In3Al3Sb2PAs3 (space group #157); HSE06 hybrid DFT (remark: doubtful: it includes the strain energy of another functional's geometry); energy of mixing from InAlPAs and InAlSbAs in the P3m1 structure -8.988 meV/atom